DFT results

Compound & Symmetry & System & Method & Result \\
\hline
monoclinic MoS8Ti2Zr & P2/m & uniaxially strained by -2.25% along [100] & PBEsol+DMFT & largest screened d-shell local moment in the paramagnetic phase 0.657 μB; largest instantaneous d-electron local moment 1.914 μB; quasiparticle mass enhancement 1/Z 1.417 \\
orthorhombic Bi3Sb2Se & Immm & - & PET-OMAD-S (machine-learned potential) & average volume per atom 30 Å3/atom \\
orthorhombic AlIr6Sc5 & Immm & - & r2SCAN+SOC & average volume per atom 16 Å3/atom \\
HfTa3Nb4 & Cmmm & - & GGA-PBEsol & density of states within about 0.4 eV of the Fermi energy 1.444 states/eV per atom; total-energy difference E − E(ordered P4/mmm) -2.222 meV atom⁻¹ \\